Simulation summary

Task: estimate the r2SCAN meta-GGA result for interstitial Ga near a-SiO2 on a-InGaZnO4, model 2 (interface 2, 0.9 Å into a-InGaZnO4, charge +3: bonded to 5 O, charge +1: bonded to 3 O + 1 Si) (remark: one site in one model; shallow levels aren't counted).
Answer: stable charge across the gap of amorphous InGaZnO4 3 e

Task: estimate the r2SCAN+rVV10//rev-vdW-DF2 result for the surface reaction CHCHCHCC(ads) + O(ads) → CCHCHCC(ads) + OH(ads) on Ir(100) (remark: not checked against measurements).
Answer: reaction energy (each species adsorbed separately) 0.11 eV

Q: What does DFT-LDA give for perovskite SrHfO3 with 2 Hf replaced by Sn in a supercell of 8 formula units (single SQS realization in space group P21/m, no external stress, a ≤ b ≤ c in the pseudocubic frame) (remark: the same calculation in r2SCAN+rVV10 missed its lab check)?
A: The soft-mode frequency along a is 137 cm-1, the soft-mode frequency along b is 142 cm-1, the soft-mode frequency along c is 207 cm-1, the soft-mode share of the ionic permittivity along a is 0.23, the soft-mode share of the ionic permittivity along b is 0.13 and the soft-mode share of the ionic permittivity along c is 0.18.

Task: estimate the r2SCAN meta-GGA result for an In atom (bonded to 5 O; to 6 O without the defect; 2.48 Å from the defect) at an O vacancy (charge +2; the missing O was bonded to 2 In, 1 Ga and 1 Zn; nearest metals In at 2.3 Å, In at 2.5 Å, Ga at 2.5 Å, Zn at 2.5 Å and In at 3.3 Å) in amorphous 1:2:1 indium-gallium-zinc oxide (remark: not checked against measurements; a learned potential made the glass; without the cell's charged background, about 0.2 eV higher per unit of positive charge; with the core hole its sign may differ).
Answer: initial-state In 1s binding-energy shift (relative to its element's mean in the defect-free film) 0.34 eV and initial-state In 1s binding-energy shift (relative to the same atom without the defect) 0.62 eV

Q: What does r2SCAN+rVV10 give for Si(OEt)4 adsorbed on bare Ta(110) (non-dissociative adsorption, θ = 0.81 nm⁻²) (remark: at best metastable, as a reacted form is lower in r2SCAN+rVV10)?
A: The deformation energy of the surface is 0.50 eV, the deformation energy of the adsorbate is 4.15 eV, the interaction energy of the deformed adsorbate and surface is -7.26 eV and the nonlocal dispersion term of the adsorption energy is -1.00 eV.

Q: What does DD-r2SCAN give for the silicon-boron pair (SiN–BSi) in β-Si3N4 (at the N site with 3 Si neighbors (average distance 1.73 Å), spin moment 0 μB in the 0 charge state and 1 μB in the -1 charge state) (remark: the same atoms are lower as another defect; one charge is never the lowest (negative U); other motions may carry the capture; such barriers missed their lab check, and real ones can be far lower)?
A: The Marcus capture barrier (hole capture at charge -1) is 2.10 eV.

Task: estimate the PBE0-D3(BJ)/SMD//B3LYP-D4 result for the aqueous cleavage of the Si-O bond of SiF3-OSiH3 (a cluster model of SiO2) by H3PO4 (1 further explicit water, etchant at 1 mol/L, associative path) (remark: this method missed its lab check; the change with temperature is unreliable).
Answer: log10 of the Eyring rate per bond in s⁻¹ (80 °C, 1 mol/L of etchant) 1.9 and log10 of the Eyring rate per bond in s⁻¹ (160 °C, 1 mol/L of etchant) 2.1

Q: What does r2SCAN+rVV10//rev-vdW-DF2 give for Ti(N(CH3)2)Cl adsorbed on Si/Ti-terminated C54-TiSi2(131) (axes a < b < c) (remark: the same calculation in rev-vdW-DF2 missed its lab check)?
A: The formation energy (against Ti(s), CH4(g), NH3(g), HCl(g) and H2(g)) is -2.81 eV.

Task: estimate the HSE06 on r2SCAN geometries result for an O atom (bonded to 3 In and 1 Zn; 3.03 Å from the defect) at interstitial H (charge -1; as a hydroxyl; nearest metals In at 2.4 Å, In at 2.7 Å, In at 2.7 Å, In at 3.3 Å and In at 3.4 Å) in a-InZnO (In:Zn = 2:1) (remark: such values missed their lab check; a learned potential made the glass; it may ionize in a larger cell; metals trap two of the electrons, and in HSE06 such forms are almost never as stable as charge +1).
Answer: quadrupole coupling C_Q of ¹⁷O 3.05 MHz

Task: estimate the RPBE//rev-vdW-DF2 result for Mo(acac)3* → Mo(CH3C(O)CC(CH3)O)(acac)2* + H* on acac-modified Mo(110) (acac coverage 1.1 nm⁻²) (1.75 nm² cell, acac: acetylacetonate) (remark: the layer rearranges into a higher form than its reference, and a lower one may exist; the search may have missed a lower arrangement of the layer).
Answer: activation barrier from the adsorbed reactant 0.34 eV, energy of the transition state relative to the gas-phase reactant -0.14 eV and energy of the transition state less that on the clean surface, both relative to the gas 1.22 eV

Task: estimate the r2SCAN on r2SCAN+rVV10 geometries result for a surface W atom (bonded to H, O and 10 W, and to S of the adsorbate; 1.1 Å below the adsorbate-free surface's top heavy atom) beside the adsorbed product of the step H2S → SH* + H* (H2S dissociates at a bond to H) on W(110), with half a layer of O in threefold hollows (2×1) (coverage 0.88 per nm²) (remark: the product may have lower forms).
Answer: Bader charge of W (ground state) 0.66 e and Bader charge of W (with the core hole, counting its charge) 0.10 e

Q: What does optB88-vdW//rev-vdW-DF2 give for Hf(HCl)Cp(NH) adsorbed on Hf/N-terminated HfN(100) (remark: the same calculation in rev-vdW-DF2 missed its lab check; some starts fell apart, so it may be short-lived)?
A: The formation energy (against Hf(s), CH4(g), HCl(g), NH3(g) and H2(g)) is 3.09 eV.

Task: estimate the harmonic transition-state theory on r2SCAN+rVV10//rev-vdW-DF2 result for the reaction Zr(CH3CH(CH2)CH3)Cp2Cl* → ZrCp2Cl* + CH3CH(CH2)CH3* on Al-terminated D023-ZrAl3(110) (remark: the same calculation in rev-vdW-DF2 missed its lab check on barriers; the saddle is mainly another motion than the bond's breaking).
Answer: log10 of the forward rate constant in s⁻¹ (200 °C) 6.2, log10 of the forward rate constant in s⁻¹ (300 °C) 7.2, log10 of the forward rate constant in s⁻¹ (400 °C) 8.0 and log10 of the backward rate constant in s⁻¹ (300 °C, per site at unit coverages) 0.5

Task: estimate the r2SCAN meta-GGA result for Ni segregant at the Ta-terminated Mo(110)/WC-type TaN(0001) coincidence interface (most favorable segregation site, 1 solute per 1.05 nm², supercell with 15:14 surface cells, rotation angle 0.4°, in-plane strains in TaN of 1.4% and -0.7%) (remark: an idealized interface, with no sites tried inside the TaN).
Answer: shortest Ni-Mo distance from the solute 2.62 Å, shortest Ni-Ta distance from the solute 2.70 Å, Bader charge of the Ni solute -0.62 e, Hirshfeld magnetic moment of the Ni solute 0.00 μB and Voronoi volume of the Ni solute 15.9 Å³

Q: What does r2SCAN on r2SCAN+rVV10 geometries give for a C atom (in C5H7NiO2; bonded to O and 2 C; one of 2 alike) of the adsorbed product of the step Si-H* + Ni(acac)2 → Si-Ni(acac)* + Hacac on H–Si(100)(2×1) with one Si–H bond per dimer atom (coverage 0.85 × 10¹⁴ cm⁻²) (remark: the product may have lower forms; less sure, as electrons probably drifted into a level that the hole pulls down)?
A: The Bader charge of C (with the core hole, counting its charge) is -0.42 e and the adsorbate's gain of Bader electrons with the core hole (which overstates the charge transfer) is 0.42.

Q: What does r2SCAN+rVV10//rev-vdW-DF2 give for the decomposition of surface-bound Ru(CH2CHCHCH2)(CO)3 to surface-bound Ru(CH2CHCHCH)(CO)3 and H on Ru(0001) with 7.5 coadsorbed CO per nm² (A = 1.59 nm²) (remark: the same calculation in rev-vdW-DF2 missed its lab check on clean surfaces' barriers; it binds differently on the clean surface)?
A: The energy of the transition state less that on the clean surface, both relative to the gas is 1.76 eV.

Q: What does rev-vdW-DF2 give for H transfer to the surface (SiH4* → SiH3* + H*) on the Si-terminated Mo3Si(110) slab with a preadsorbed F layer of 17.7 atoms nm⁻² (A = 1.35 nm²) (remark: not checked against measurements; the surface itself rearranges; it may split as it lands; the layer rearranges into a higher form than its reference, and a lower one may exist)?
A: The reaction energy (each species adsorbed separately) is 1.70 eV.

Q: What does HSE06 hybrid DFT give for Ba on Hf's site next to a vacancy of O in monoclinic HfO2 (P21/c) (on the O site with 3 Hf neighbours at a mean 2.08 Å, net spin 0 μB at charge 0 and 1 μB at charge -1) (remark: such values missed their lab check)?
A: The relaxation energy (charge 0, from the geometry of charge -1) is 1.30 eV, the Huang Rhys factor (charge 0, from the geometry of charge -1) is 50, the effective phonon energy (charge 0, along the 0/-1 configuration coordinate) is 22 meV and the effective phonon energy (charge -1, along the 0/-1 configuration coordinate) is 25 meV.

Task: estimate the r2SCAN+rVV10 result for the etch step (*Ge)2(*GeI)GeI + H(g) → Ge-H-Ge, with the radical bridging the two atoms whose bond has parted (H• breaking the Ge-Ge back bond) on Ge(100) 2×1 with both atoms of every dimer bearing one I (cell area 1.28 nm²) (remark: a structure isn't fully relaxed; its electronic state is in doubt).
Answer: zero-point correction to the reaction energy (from the separated reactants to the product) 0.15 eV

Task: estimate the HSE06 hybrid DFT result for a regular Si-O bond near the Si4O5N2/Si(001) interface (1.4 Å into the amorphous Si4O5N2 from interface 1, total charge 0, reaction: among the atoms of Si-O + H2, a step that breaks H-H and forms Si-H and O-H) (remark: one path at one site in one model; the products have a lower arrangement; not checked against measurements).
Answer: reaction energy (final less initial state) 1.55 eV

Task: estimate the RPBE//rev-vdW-DF2 result for the reaction AlH3(N(CH3)3)* → AlH3* + N(CH3)3* on Rh(111) precovered with 1.9 acac per nm² (1.57 nm² cell, acac: acetylacetonate) (remark: the barrier may be too high, as the path starts above the reactants' lowest state; only an estimate, as no saddle converged).
Answer: energy of the transition state relative to the gas-phase reactant 0.38 eV

Q: What does r2SCAN meta-GGA give for nitrogen vacancy near the a-Al2O3/a-Si3N4 interface (depth 3.1 Å in a-Si3N4 from interface 2, site with 3 Si bonds, Fermi level at the a-Si3N4 valence-band maximum, referenced to N2 molecules) (remark: one site in one model; not checked against measurements)?
A: The formation energy (charge +3) is 2.59 eV, the formation energy (charge 0) is 4.21 eV and the formation energy (charge -1) is 5.99 eV.

Task: estimate the r2SCAN+rVV10 on rev-vdW-DF2 geometries result for an ordered monolayer of the carboxylic acid C7H6O2 (R-COOH → RCOO* + H*, R = phenyl, H* on a surface anion) on pristine (110) face of RuO2 (surface density 2.55 molecules per nm², 1 in each cell) (remark: not checked against measurements; r2SCAN+rVV10's magnetism here may be an artefact).
Answer: work function of the uncoated surface 5.61 eV

Task: estimate the binary-encounter-Bethe (BEB) theory on G0W0 levels//ωB97X-D3(BJ) result for gaseous AlF(NH2) (name: amidofluoroaluminium) (remark: not checked against measurements).
Answer: total electron-impact ionization cross section at 10 eV 0.149 Å², total electron-impact ionization cross section at 12 eV 0.562 Å², total electron-impact ionization cross section at 15 eV 1.20 Å², total electron-impact ionization cross section at 20 eV 2.64 Å², total electron-impact ionization cross section at 30 eV 4.66 Å² and total electron-impact ionization cross section at 50 eV 6.35 Å²

Task: estimate the r2SCAN+rVV10//rev-vdW-DF2 result for the reaction SiH3N(CH3)2* → N(CH3)2* + SiH3* on Co/Si-terminated CoSi(100) precovered with 3.4 CO per nm² (1.17 nm² cell) (remark: the same calculation in rev-vdW-DF2 missed its lab check on clean surfaces' barriers; the energy of spin polarization is rev-vdW-DF2's; only an estimate, as no saddle converged; the slab's lower magnetic state isn't used).
Answer: energy of the transition state relative to the gas-phase reactant -1.24 eV

Q: What does r2SCAN+rVV10 give for tetragonal PbTiO3:Y (Y_Ti at a head-to-tail 90° DW, wall plane (101)) (-1 charge state, defect on the (0.5, 0.5, 0.5) site of the nonpolar parent phase's unit cell, one defect for every 89 Å² of wall) (remark: not checked against measurements; a lower bound)?
A: The barrier for the same area of wall without the defect is 0.043 eV.

Q: What does LAK on r2SCAN geometries give for an O atom (bonded to 2 In and 2 Zn; 2.94 Å from the defect) at an O vacancy (charge 0; the missing O was bonded to 2 In and 2 Zn; nearest metals In at 1.5 Å, Zn at 2.0 Å, In at 2.5 Å, Zn at 2.5 Å and Zn at 3.3 Å) in a-InZnO (In:Zn = 1:5) (remark: such values missed their lab check; a learned potential made the glass; includes a lasting rearrangement of the glass; the sign means little, as η is near 1)?
A: The quadrupole coupling C_Q of ¹⁷O is -1.58 MHz.

Q: What does BEEF-vdW on rev-vdW-DF2 geometries give for an ordered monolayer of the alcohol C12H26O (R-OH → RO* + H*, R = dodecyl, H* on a surface anion) on bare AlN(10-10) (3.24 molecules per nm², 1 per cell) (remark: not checked against measurements)?
A: The reaction energy per molecule (from the uncoated surface and the gas, negative if favourable) is -3.75 eV.

Q: What does rev-vdW-DF2 give for the reaction IrCl(CO)3* → Ir(CO)3* + Cl* on Al/Ir-terminated IrAl(110) precovered with 5.9 Cl per nm² (1.02 nm² cell) (remark: this method missed its lab check on clean surfaces' barriers; the layer rearranges into a higher form than its reference, and a lower one may exist; an adsorbed state may be short-lived; the barrier may be far too high, as the top wasn't joined to the reactant; no saddle, as the path falls straight to the products)?
A: The energy of the proposed path's top above the adsorbed reactant is 0.58 eV.

Task: estimate the LAK with a full core hole on r2SCAN geometries result for an O atom (neighbours Ga at 1.82 Å (which has 5 O), Ga at 1.89 Å (5 O), Ga at 2.04 Å (5 O)) in amorphous In-Ga oxide (In:Ga = 1:2) (defect-free, quenched sample 3, 1 eV broadening, energy scale calibrated to ZnO's measured peak) (remark: not checked against measurements; a learned potential made the glass).
Answer: peak cross-section of the O K-edge absorption (the only peak) 1.45 Mb

Task: estimate the r2SCAN meta-GGA result for a substitutional palladium impurity at the germanium site (PdGe) in argutite (GeO2) (total spin moment of 0 μB in the 0 charge state and 1 μB in the -1 charge state) (remark: such energies were too low in their lab check).
Answer: vertical photoionization energy (electron release from charge -1) 1.23 eV and vertical emission energy if radiative (hole capture at charge -1) 1.27 eV

Q: What does RPBE on rescaled r2SCAN geometries give for a freestanding NW (wire axis ∥ [001], D = 0.59 nm) of ZrSi2 (Cmcm, orthorhombic) (6 atoms per unit cell, composition Zr2Si4)?
A: The density of states at the Fermi level is 0.573 states/(eV atom).